Relaxed structures from a DFT study of B on Ga's site at the As core of the 30° Shockley partial in GaAs (F-43m)

They can include metastable forms and reference structures, such as a clean host or a free molecule. Learned potentials proposed many of the starting structures, and made any amorphous part.

The defect in the dipole's cell (As288BGa287), relaxed in r2SCAN:
576
Lattice="21.4436 -19.6645 0.9696 20.3312 19.6645 -0.8532 0 0 16.0337" pbc="T T T"
As 12.497 9.404 -0.362
Ga 28.721 10.218 -0.285
As 17.196 6.132 -0.185
As 24.151 6.122 -0.152
Ga 19.518 6.943 -0.153
Ga 26.456 6.935 -0.206
As 19.495 9.396 -0.165
As 26.426 9.388 -0.208
Ga 14.832 10.214 -0.234
Ga 21.813 10.211 -0.159
As 14.86 12.676 -0.206
Ga 24.131 13.484 -0.154
Ga 17.259 3.681 -0.121
Ga 24.217 3.669 -0.099
As 21.819 12.666 -0.124
Ga 17.193 13.488 -0.132
As 24.199 15.936 -0.096
Ga 15.204 0.413 0.041
Ga 22.022 0.397 0.044
As 17.261 15.944 -0.047
Ga 19.595 16.777 -0.02
As 12.957 -0.458 0.114
Ga 12.912 -2.917 0.247
Ga 26.858 -2.86 0.236
As 10.617 -3.827 0.277
Ga 10.698 -6.256 0.431
As 31.645 -3.586 0.394
Ga 31.625 -6.068 0.494
As 8.388 -7.015 0.601
Ga 6.183 -2.904 0.688
As 6.145 -0.435 0.839
Ga 34.003 -2.806 0.861
Ga 3.907 0.439 0.954
As 41.227 -0.423 1.098
Ga 38.937 0.413 1.161
As 4.23 2.878 1.198
As 34.164 -0.363 1.279
Ga 6.601 3.654 1.254
As 6.644 6.12 1.362
Ga 34.488 3.753 1.507
As 34.523 6.197 1.539
Ga 8.984 6.922 1.553
Ga 11.33 10.252 1.616
As 9.578 -0.665 1.69
As 11.428 2.801 1.683
As 32.189 2.996 1.675
As 13.69 6.128 1.72
Ga 29.908 6.998 1.673
As 29.889 9.438 1.696
Ga 13.742 3.671 1.797
Ga 27.679 3.678 1.849
As 27.622 6.135 1.79
Ga 16.018 6.945 1.804
As 16.005 9.402 1.784
As 22.962 9.387 1.843
Ga 18.331 10.214 1.837
Ga 25.271 10.199 1.806
As 25.263 12.65 1.836
As 18.428 2.854 1.908
As 25.381 2.854 1.909
Ga 20.742 3.668 1.918
As 20.678 6.121 1.861
Ga 22.991 6.934 1.853
As 18.349 12.671 1.873
Ga 20.671 13.49 1.89
Ga 23.065 16.773 1.942
As 23.215 -0.422 2.046
As 30.042 -0.409 1.954
Ga 11.747 0.38 2.043
Ga 25.517 0.401 2.008
As 20.739 15.945 1.968
As 16.26 -0.415 2.105
Ga 18.563 0.405 2.064
As 18.731 -16.787 2.209
Ga 21.044 -15.957 2.175
As 21.034 -3.686 2.191
Ga 16.363 -2.868 2.199
Ga 23.349 -2.873 2.191
As 21.106 -13.502 2.252
Ga 16.496 -12.665 2.314
Ga 23.426 -12.686 2.26
As 16.498 -10.215 2.338
As 23.448 -10.229 2.289
Ga 18.807 -9.403 2.292
Ga 25.775 -9.418 2.332
As 18.783 -6.951 2.275
As 25.766 -6.96 2.306
Ga 14.141 -6.149 2.348
Ga 21.096 -6.139 2.257
As 14.055 -3.699 2.278
As 28.051 -3.681 2.284
Ga 30.373 -2.822 2.32
Ga 28.093 -6.137 2.377
Ga 9.551 -3.03 2.369
Ga 32.17 0.655 2.376
As 30.451 -10.264 2.482
Ga 11.861 -9.405 2.454
As 11.834 -6.948 2.469
As 32.796 -6.936 2.534
Ga 7.233 -6.207 2.62
As 7.254 -3.765 2.677
Ga 7.506 0.394 2.715
Ga 35.139 -6.15 2.756
As 35.196 -3.692 2.842
Ga 37.554 -2.888 2.937
As 2.845 -0.426 2.968
Ga 0.558 0.418 3.033
As 37.791 -0.434 3.146
Ga 35.508 0.371 3.245
As 7.809 2.807 3.255
As 35.615 2.862 3.462
Ga 10.175 3.582 3.609
As 10.167 6.068 3.592
Ga 33.371 7.01 3.558
As 12.498 9.405 3.648
Ga 31.083 3.849 3.69
As 31.048 6.265 3.681
Ga 12.495 6.931 3.698
Ga 28.734 10.222 3.722
As 14.924 2.853 3.845
As 28.84 2.861 3.841
As 17.19 6.124 3.825
Ga 26.463 6.945 3.8
As 19.492 9.393 3.844
As 26.431 9.396 3.799
Ga 14.831 10.221 3.775
As 14.853 12.684 3.805
As 21.914 2.85 3.932
Ga 17.251 3.67 3.893
Ga 24.217 3.667 3.908
As 24.158 6.122 3.854
Ga 19.512 6.937 3.858
Ga 21.809 10.209 3.851
As 21.821 12.666 3.885
Ga 17.187 13.49 3.88
Ga 24.134 13.485 3.859
As 24.19 15.944 3.932
Ga 22.054 0.399 4.04
Ga 28.912 0.379 3.979
As 17.249 15.946 3.971
Ga 19.581 16.775 3.989
As 19.756 -0.419 4.059
As 26.626 -0.424 4.056
Ga 15.039 0.409 4.079
As 22.191 -16.784 4.17
Ga 17.578 -15.96 4.231
Ga 24.521 -15.956 4.179
As 17.544 -3.686 4.206
As 24.524 -3.694 4.22
Ga 19.855 -2.871 4.178
As 12.71 -0.437 4.181
As 17.637 -13.501 4.301
As 24.587 -13.501 4.266
Ga 19.947 -12.681 4.264
Ga 26.922 -12.697 4.324
As 19.961 -10.224 4.293
As 26.954 -10.233 4.347
Ga 22.279 -9.411 4.289
As 15.312 -6.954 4.339
As 22.261 -6.956 4.271
Ga 17.618 -6.137 4.277
Ga 24.583 -6.147 4.294
Ga 12.924 -2.886 4.299
Ga 26.845 -2.869 4.253
As 13.034 -10.213 4.431
Ga 15.34 -9.403 4.351
As 29.3 -6.936 4.407
As 31.663 -3.584 4.399
Ga 29.287 -9.41 4.458
Ga 10.665 -6.136 4.492
Ga 31.632 -6.067 4.5
As 10.625 -3.662 4.492
As 8.382 -6.996 4.609
Ga 6.176 -2.903 4.727
As 6.431 -0.441 4.804
Ga 34.046 -2.845 4.854
Ga 4.102 0.414 4.931
Ga 32.256 0.651 4.86
As 41.16 -0.424 5.126
Ga 38.87 0.416 5.201
As 4.255 2.87 5.199
As 34.38 -0.43 5.274
Ga 6.603 3.669 5.254
As 6.652 6.132 5.361
Ga 34.507 3.766 5.484
As 34.526 6.211 5.545
As 32.228 2.978 5.638
Ga 8.99 6.929 5.556
Ga 11.331 10.257 5.624
As 11.386 2.784 5.715
As 13.678 6.114 5.734
Ga 29.901 7.006 5.711
As 29.887 9.443 5.717
Ga 13.723 3.651 5.815
Ga 27.669 3.681 5.828
As 27.615 6.137 5.799
Ga 16.011 6.937 5.813
As 16 9.395 5.79
Ga 18.328 10.208 5.845
Ga 25.269 10.194 5.815
As 30.243 -0.351 5.947
As 18.436 2.856 5.915
As 25.373 2.853 5.919
Ga 20.747 3.668 5.926
As 20.681 6.121 5.868
Ga 22.994 6.932 5.858
As 22.96 9.385 5.851
As 25.258 12.644 5.852
As 18.348 12.665 5.879
Ga 20.668 13.486 5.898
Ga 18.583 0.406 6.036
Ga 25.478 0.398 6.045
As 20.727 15.942 5.976
Ga 23.041 16.781 5.954
As 16.29 -0.421 6.053
As 23.187 -0.426 6.072
As 18.719 -16.785 6.22
Ga 21.035 -15.956 6.185
As 21.018 -3.687 6.203
Ga 16.393 -2.872 6.212
Ga 23.336 -2.877 6.202
As 21.102 -13.5 6.26
Ga 16.499 -12.658 6.319
Ga 23.423 -12.678 6.268
As 16.494 -10.208 6.35
As 23.45 -10.222 6.296
Ga 18.804 -9.4 6.302
Ga 25.778 -9.412 6.339
As 25.775 -6.952 6.312
As 18.775 -6.947 6.288
Ga 21.089 -6.139 6.268
As 14.1 -3.704 6.292
As 28.075 -3.661 6.287
Ga 30.402 -2.785 6.318
Ga 11.619 0.381 6.267
Ga 11.87 -9.43 6.449
As 11.854 -6.987 6.45
Ga 14.152 -6.155 6.35
Ga 28.105 -6.123 6.383
As 30.454 -10.26 6.488
As 32.794 -6.932 6.546
Ga 7.228 -6.218 6.639
As 7.228 -3.778 6.721
Ga 9.523 -3.012 6.655
Ga 35.136 -6.146 6.776
As 35.186 -3.687 6.878
As 2.879 -0.416 6.909
Ga 7.354 0.433 6.941
Ga 37.541 -2.876 6.959
Ga 0.588 0.421 6.989
As 37.71 -0.415 7.201
As 9.515 -0.617 7.269
Ga 35.413 0.448 7.332
As 7.761 2.852 7.286
As 35.6 2.908 7.477
Ga 10.149 3.606 7.631
As 10.157 6.084 7.604
Ga 33.365 7.011 7.574
Ga 31.085 3.73 7.676
As 31.068 6.184 7.679
Ga 12.491 6.936 7.708
As 12.498 9.409 7.656
Ga 28.721 10.225 7.733
As 28.813 2.885 7.839
As 17.197 6.133 7.833
Ga 26.457 6.935 7.812
As 26.426 9.386 7.809
Ga 14.834 10.217 7.784
As 14.862 12.678 7.812
Ga 28.998 0.439 7.912
As 21.91 2.848 7.944
As 14.947 2.854 7.851
Ga 17.261 3.682 7.898
Ga 24.216 3.667 7.919
As 24.15 6.12 7.865
Ga 19.517 6.942 7.866
As 19.492 9.395 7.854
Ga 21.808 10.207 7.86
As 21.811 12.662 7.896
Ga 17.195 13.49 7.887
Ga 24.12 13.477 7.869
As 24.148 15.932 7.946
As 26.697 -0.412 8.031
As 17.268 15.946 7.975
Ga 19.603 16.778 8.006
As 19.716 -0.417 8.077
Ga 15.209 0.415 8.066
Ga 22.02 0.396 8.059
As 22.195 -16.783 8.17
Ga 17.58 -15.956 8.245
Ga 24.524 -15.956 8.179
As 17.534 -3.682 8.239
As 24.535 -3.688 8.222
Ga 19.846 -2.869 8.198
As 12.965 -0.457 8.153
As 17.637 -13.497 8.309
As 24.589 -13.501 8.266
Ga 19.948 -12.68 8.274
Ga 26.924 -12.698 8.329
As 19.965 -10.224 8.299
Ga 22.283 -9.409 8.298
As 22.267 -6.954 8.276
Ga 17.607 -6.135 8.293
Ga 24.59 -6.143 8.3
Ga 12.973 -2.918 8.323
Ga 26.857 -2.861 8.251
As 26.953 -10.233 8.355
Ga 15.329 -9.402 8.365
As 15.298 -6.95 8.361
As 29.296 -6.938 8.417
As 31.647 -3.585 8.41
As 13.016 -10.198 8.461
Ga 29.286 -9.412 8.466
Ga 10.726 -6.287 8.509
Ga 31.626 -6.067 8.511
As 8.393 -7.007 8.618
As 10.741 -3.878 8.566
Ga 6.109 -2.898 8.74
Ga 34.006 -2.806 8.876
As 6.143 -0.424 8.87
Ga 3.905 0.443 8.981
As 41.23 -0.422 9.114
Ga 38.938 0.413 9.176
As 4.221 2.885 9.219
As 34.165 -0.363 9.294
Ga 6.581 3.689 9.279
As 6.638 6.144 9.384
Ga 34.489 3.751 9.521
As 34.524 6.194 9.552
Ga 8.984 6.927 9.574
Ga 11.331 10.254 9.634
As 11.428 2.815 9.7
As 32.19 2.996 9.691
As 13.691 6.133 9.738
Ga 29.908 6.998 9.69
As 29.89 9.439 9.714
As 9.581 -0.617 9.799
Ga 13.744 3.677 9.813
As 27.622 6.136 9.808
Ga 16.02 6.948 9.822
As 16.006 9.404 9.802
Ga 25.273 10.202 9.822
As 18.43 2.855 9.927
As 25.381 2.854 9.927
Ga 20.744 3.67 9.936
Ga 27.679 3.678 9.867
As 20.68 6.122 9.878
Ga 22.993 6.936 9.87
As 22.964 9.389 9.86
Ga 18.332 10.216 9.856
As 18.35 12.673 9.894
As 25.267 12.653 9.855
Ga 20.671 13.49 9.914
As 30.042 -0.409 9.97
Ga 25.517 0.401 10.024
As 20.742 15.946 10.005
Ga 23.069 16.774 9.997
As 16.274 -0.417 10.124
As 23.216 -0.422 10.062
Ga 11.764 0.403 10.083
Ga 18.573 0.406 10.082
As 18.732 -16.787 10.224
Ga 21.044 -15.957 10.192
As 21.036 -3.686 10.205
Ga 23.35 -2.873 10.206
As 21.107 -13.502 10.267
Ga 16.497 -12.666 10.329
Ga 23.427 -12.685 10.277
As 23.449 -10.229 10.305
Ga 18.808 -9.404 10.307
Ga 25.776 -9.42 10.35
As 18.784 -6.952 10.29
As 25.767 -6.962 10.322
Ga 21.097 -6.139 10.273
As 28.051 -3.681 10.299
Ga 16.372 -2.87 10.251
Ga 30.373 -2.822 10.336
As 16.498 -10.216 10.352
Ga 14.139 -6.147 10.38
Ga 28.093 -6.137 10.393
As 14.064 -3.696 10.367
Ga 32.17 0.654 10.392
As 30.451 -10.26 10.501
Ga 11.863 -9.407 10.504
Ga 9.552 -2.986 10.545
As 11.836 -6.952 10.556
As 32.796 -6.934 10.552
Ga 7.238 -6.202 10.636
As 7.253 -3.759 10.692
Ga 35.139 -6.149 10.774
Ga 7.495 0.423 10.755
As 35.197 -3.691 10.86
Ga 37.554 -2.888 10.955
As 2.837 -0.423 10.991
Ga 0.551 0.42 11.052
As 37.792 -0.434 11.162
Ga 35.508 0.369 11.26
As 7.795 2.83 11.27
As 35.616 2.86 11.476
Ga 10.169 3.578 11.631
As 10.165 6.066 11.612
Ga 33.377 6.993 11.577
Ga 31.083 3.846 11.706
As 31.049 6.261 11.697
Ga 12.492 6.928 11.717
As 12.497 9.404 11.666
Ga 28.738 10.223 11.738
As 17.192 6.126 11.842
Ga 26.465 6.95 11.818
As 26.435 9.403 11.816
Ga 14.829 10.22 11.794
As 14.851 12.683 11.823
As 14.925 2.852 11.861
As 21.917 2.853 11.95
As 28.84 2.86 11.858
Ga 17.252 3.672 11.911
Ga 24.219 3.671 11.925
As 24.16 6.126 11.871
Ga 19.515 6.941 11.876
As 19.497 9.396 11.862
Ga 21.816 10.215 11.87
As 21.832 12.672 11.905
Ga 17.185 13.49 11.899
Ga 24.147 13.494 11.881
Ga 28.912 0.379 11.995
As 17.244 15.945 11.992
As 24.249 15.95 11.975
Ga 19.575 16.775 12.013
As 19.764 -0.418 12.077
As 26.625 -0.424 12.072
Ga 15.062 0.409 12.097
Ga 22.059 0.401 12.057
As 22.188 -16.783 12.19
Ga 17.579 -15.962 12.247
Ga 24.517 -15.953 12.202
As 17.57 -3.691 12.234
As 24.527 -3.695 12.235
Ga 19.873 -2.87 12.2
As 12.741 -0.44 12.193
As 17.638 -13.503 12.315
As 24.585 -13.499 12.286
Ga 19.949 -12.683 12.28
As 19.963 -10.226 12.308
Ga 22.28 -9.412 12.306
As 22.263 -6.957 12.287
Ga 17.626 -6.143 12.297
Ga 24.585 -6.148 12.311
Ga 26.846 -2.869 12.268
Ga 26.921 -12.696 12.354
As 26.953 -10.232 12.37
Ga 15.347 -9.409 12.37
As 15.323 -6.962 12.359
As 29.299 -6.935 12.425
As 31.662 -3.584 12.416
Ga 12.859 -2.886 12.381
As 13.047 -10.236 12.456
Ga 29.286 -9.41 12.477
Ga 31.631 -6.067 12.517
As 8.386 -6.993 12.626
Ga 10.641 -6.073 12.566
As 10.503 -3.566 12.787
Ga 6.256 -2.901 12.775
As 6.408 -0.436 12.814
Ga 34.044 -2.844 12.87
Ga 32.256 0.649 12.876
Ga 4.086 0.418 12.953
As 41.154 -0.424 13.145
Ga 38.866 0.416 13.219
As 4.255 2.871 13.22
As 34.381 -0.43 13.291
Ga 6.612 3.651 13.289
As 6.653 6.119 13.389
Ga 34.51 3.757 13.502
As 34.532 6.199 13.562
Ga 8.988 6.924 13.575
Ga 11.33 10.255 13.642
As 11.365 2.736 13.734
As 32.228 2.975 13.655
As 13.67 6.095 13.749
Ga 29.902 7.003 13.727
As 29.889 9.44 13.733
Ga 13.706 3.625 13.831
Ga 27.67 3.681 13.845
As 27.616 6.137 13.816
Ga 16.003 6.927 13.829
As 15.998 9.389 13.807
Ga 25.292 10.227 13.832
As 18.44 2.859 13.931
As 25.374 2.853 13.936
Ga 20.752 3.675 13.943
As 20.689 6.13 13.885
Ga 23.003 6.946 13.875
As 22.979 9.404 13.868
Ga 18.326 10.206 13.862
As 18.348 12.663 13.896
As 25.302 12.689 13.868
Ga 20.67 13.486 13.914
As 30.243 -0.352 13.964
As 20.734 15.942 13.992
Ga 23.054 16.777 13.969
As 16.302 -0.42 14.072
As 23.19 -0.425 14.091
Ga 18.593 0.409 14.055
Ga 25.48 0.399 14.063
As 18.717 -16.785 14.238
Ga 21.033 -15.955 14.204
As 21.032 -3.688 14.222
Ga 16.407 -2.871 14.226
Ga 23.346 -2.876 14.22
As 21.101 -13.499 14.278
Ga 16.502 -12.664 14.336
Ga 23.421 -12.678 14.288
As 23.449 -10.222 14.314
Ga 18.81 -9.404 14.32
As 18.784 -6.952 14.305
As 25.775 -6.952 14.331
Ga 21.096 -6.14 14.286
As 14.116 -3.711 14.309
As 28.074 -3.661 14.305
Ga 30.402 -2.785 14.335
Ga 11.592 0.308 14.251
As 16.501 -10.215 14.366
Ga 25.778 -9.411 14.36
Ga 14.159 -6.162 14.366
Ga 28.104 -6.123 14.401
As 30.452 -10.263 14.507
Ga 11.874 -9.446 14.459
As 11.865 -7.005 14.459
As 32.792 -6.934 14.563
Ga 7.284 -6.156 14.654
As 7.496 -3.694 14.733
B 9.51 -3.006 14.72
Ga 35.133 -6.147 14.794
As 35.18 -3.687 14.895
As 2.869 -0.42 14.926
Ga 7.395 0.354 14.934
Ga 37.533 -2.876 14.975
Ga 0.581 0.421 15.007
As 9.51 -0.883 15.165
As 37.708 -0.416 15.219
As 7.793 2.788 15.3
Ga 35.412 0.447 15.351
As 35.599 2.906 15.498
Ga 10.158 3.593 15.649
As 10.158 6.073 15.619
Ga 33.369 7 15.587
Ga 31.085 3.728 15.692
As 31.069 6.181 15.695
Ga 12.49 6.93 15.723
Ga 28.999 0.439 15.929
As 14.944 2.85 15.866
As 28.813 2.884 15.856
As 26.698 -0.412 16.049
As 21.911 2.85 15.961
As 19.719 -0.417 16.097
As 22.195 -16.783 16.188
Ga 24.525 -15.957 16.198
As 17.55 -3.685 16.246
As 24.537 -3.687 16.242
Ga 19.857 -2.868 16.212
Ga 17.579 -15.956 16.264
As 17.637 -13.499 16.328
As 24.589 -13.502 16.285
Ga 19.948 -12.681 16.292
As 19.967 -10.225 16.319
Ga 22.283 -9.409 16.316
As 22.269 -6.954 16.296
Ga 17.614 -6.139 16.307
Ga 24.59 -6.142 16.318
Ga 26.925 -12.704 16.351
As 26.953 -10.238 16.374
Ga 15.335 -9.409 16.379
As 15.308 -6.957 16.372
As 29.295 -6.939 16.434
As 13.024 -10.213 16.467
Ga 29.285 -9.414 16.483
